yttrium platinum phosphide YPtP [#187]; PET-OMat-S (machine-learned potential); formation energy -1.4 eV/atom
MoTa2Te3S3 [#8]; optPBE-vdW; formation energy -0.7 eV/atom
LuN2 [Fm-3m]; LDA; formation energy -0.1 eV/atom
kesterite CZTSe; BLYP+D3; formation energy -0.4 eV/atom [experimental value: formation enthalpy -391.91 kJ/mol (298 K, calorimetry from elements)]
intermetallic Mo2Ag2CuAl3 [#99]; HSE06; formation energy 0.1 eV/atom
Ag2SrSeTe [#156]; LDA; formation energy -0.8 eV/atom
Hg8Te3Se5 [#8]; LDA (remark: doubtful: it includes the strain energy of another functional's geometry); formation energy -0.1 eV/atom
OsP6O12 [#148]; MACE-MPA-0 (machine-learned potential) (remark: doubtful: it includes the strain energy of another functional's geometry); formation energy -1.6 eV/atom
SnCs2Br4I2 [#139]; BLYP; formation energy -1.3 eV/atom
hafnium zirconium niobium sulfide Hf2Zr2NbS10 [#156]; LDA (remark: doubtful: it includes the strain energy of another functional's geometry); formation energy -1.7 eV/atom
intermetallic Cu2Ag [#194]; LAK (remark: doubtful: it includes the strain energy of another functional's geometry); formation energy 0.2 eV/atom
intermetallic Ir4Zn3Sn [#139]; r²SCAN+rVV10; formation energy -0.2 eV/atom
HfGe2SiO8 [#59]; MACE-MPA-0 (machine-learned potential); formation energy -2.4 eV/atom
intermetallic Ca2In [#62]; r²SCAN; formation energy -0.5 eV/atom
MoWRu6Ge8 [R3]; MACE-MPA-0 (machine-learned potential); formation energy -0.2 eV/atom
intermetallic CaScTl6 [#123]; N12; formation energy -0.1 eV/atom